DFT results

Q: What does PBE give for a neutral Ge vacancy (4-fold site) in SnSi4C3Ge2 (P3m1) (30-atom cell)?
A: The DOS within ~0.4 eV of E_F is 0.158 states/eV per atom.

Q: What does WC give for β-tin elemental silicon?
A: The DOS within ~0.4 eV of E_F is 0.357 states/eV per atom.

Q: What does PBE give for Ga4PNAs2 (Pm)?
A: The DOS within ~0.4 eV of E_F is 0.121 states/eV per atom and the E_mix (ref. Ga2PAs and Ga2NAs, both R3m) is 31.53 meV/atom.

Task: estimate the AM05 result for Au5Sr (P6/mmm).
Answer: DOS within ~0.4 eV of E_F 0.346 states/eV per atom

Task: estimate the r2SCAN result for a neutral aluminum vacancy in Al2Ni (P-3m1) (27-atom host supercell).
Answer: DOS within ~0.4 eV of E_F 0.431 states/eV per atom

Task: estimate the r2SCAN result for a germanium-for-aluminum substitution (4-fold site) in Al4CuPt (R-3m) (1 in every 16 substituted).
Answer: DOS within ~0.4 eV of E_F 0.320 states/eV per atom

Q: What does r2SCAN give for a niobium-for-titanium substitution (next to 6 C) in Ti2Zr2C3N (R3m) (25% Nb substitution)?
A: The DOS within ~0.4 eV of E_F is 0.232 states/eV per atom.

Task: estimate the PBEsol result for a neutral interstitial carbon atom in AgMg (R-3m) (32-atom host supercell).
Answer: DOS within ~0.4 eV of E_F 0.303 states/eV per atom

Q: What does revPBE give for V (Im-3m)?
A: The DOS within ~0.4 eV of E_F is 1.631 states/eV per atom.

Q: What does PBE give for a neutral La-on-In antisite in LaIn3 (Pm-3m) (32-atom cell)?
A: The DOS within ~0.4 eV of E_F is 0.525 states/eV per atom.

Task: estimate the PBEsol result for Zn substituting for Ag (6-fold site) in BaAg5 (P6/mmm) (under -0.8% of biaxial strain in the (0001) plane, 10% Zn).
Answer: DOS within ~0.4 eV of E_F 0.445 states/eV per atom

Q: What does PBEsol give for a neutral N interstitial in NiAl7 (P-1) (32-atom cell)?
A: The DOS within ~0.4 eV of E_F is 0.398 states/eV per atom.

Q: What does PBEsol give for a neutral Si-on-Ni antisite in NiSi2 (Fm-3m) (24-atom cell)?
A: The DOS within ~0.4 eV of E_F is 0.296 states/eV per atom.

Task: estimate the PBE result for neutral antisite niobium on the titanium sublattice (14-fold site) in NbTi5 (P6/mmm) (36-atom host supercell).
Answer: DOS within ~0.4 eV of E_F 1.359 states/eV per atom

Task: estimate the r2SCAN+rVV10 result for a molybdenum-for-niobium substitution in Pb2Nb (P6222) (16.7% Mo substitution).
Answer: DOS within ~0.4 eV of E_F 0.580 states/eV per atom

Task: estimate the r2SCAN+D3(BJ) result for a freestanding sheet of Sn2Te3Se.
Answer: DOS within ~0.4 eV of E_F 0.265 states/eV per atom

Task: estimate the r2SCAN result for Sb substituting for Pb (site 5 of 5) in Pt2Pb7Sn (Cm) (14.3% Sb).
Answer: DOS within ~0.4 eV of E_F 0.471 states/eV per atom

Task: estimate the WC result for an aluminum-for-platinum substitution (site 2 of 3) in PtPdTe2 (Pm) (25% Al substitution).
Answer: DOS within ~0.4 eV of E_F 0.284 states/eV per atom

Task: estimate the PBE+D3(BJ) result for Ta substituting for Nb in NbWS4 (P-6m2) (1 in 4).
Answer: DOS within ~0.4 eV of E_F 0.350 states/eV per atom

Q: What does LDA give for W2Nb2SSe7 (Pm) (remark: doubtful)?
A: The DOS within ~0.4 eV of E_F is 0.368 states/eV per atom.

Q: What does PBE give for platinum on a lattice site in Ag (elemental silver) (1 in every 27 substituted) (remark: doubtful)?
A: The DOS within ~0.4 eV of E_F is 0.227 states/eV per atom.

Task: estimate the r2SCAN result for an yttrium-for-zirconium substitution in D023 zirconium trialuminide (I4/mmm) (12.5% Y substitution).
Answer: DOS within ~0.4 eV of E_F 0.242 states/eV per atom

Task: estimate the optB88-vdW result for SnHf3Se8 (P-3m1).
Answer: DOS within ~0.4 eV of E_F 0.216 states/eV per atom and E_mix (ref. SnSe2 and HfSe2, both P-3m1) 37.36 meV/atom

Task: estimate the LDA result for TiWN (Cm).
Answer: DOS within ~0.4 eV of E_F 0.398 states/eV per atom

Task: estimate the SCAN result for Ru2Ni3PtAl6 (Cm).
Answer: DOS within ~0.4 eV of E_F 0.373 states/eV per atom

Q: What does PBEsol give for a neutral niobium vacancy in NbTaC2 (P-6m2) (32-atom host supercell) (remark: doubtful)?
A: The DOS within ~0.4 eV of E_F is 0.349 states/eV per atom.

Task: estimate the r2SCAN result for C15 LaRu2 (Fd-3m).
Answer: DOS within ~0.4 eV of E_F 1.312 states/eV per atom

Task: estimate the PBE result for a neutral hafnium vacancy (site 3 of 3) in Hf5CN4 (R-3m) (30-atom host supercell).
Answer: DOS within ~0.4 eV of E_F 0.244 states/eV per atom

Q: What does LDA give for a niobium-for-tantalum substitution in TaYC2 (R-3m) (1 in every 7 substituted)?
A: The DOS within ~0.4 eV of E_F is 0.184 states/eV per atom.

Q: What does vdW-DF give for I substituting for Te (next to 3 Nb) in NbWSe2Te2 (P3m1) (1 in 8)?
A: The DOS within ~0.4 eV of E_F is 0.323 states/eV per atom.

Q: What does r2SCAN give for Ir3Te5Se (Cm)?
A: The DOS within ~0.4 eV of E_F is 0.209 states/eV per atom and the E_mix (ref. IrTe2 and IrSe2, both C2/m) is -4.956 meV/atom.

Task: estimate the PBEsol result for a neutral interstitial carbon atom in fcc cobalt metal (27-atom host supercell).
Answer: DOS within ~0.4 eV of E_F 1.118 states/eV per atom, spin polarisation near the Fermi level -52.65 %, total magnetization of the cell 39.75 μ_B and highest spin magnetic moment among all atomic sites 1.684 μ_B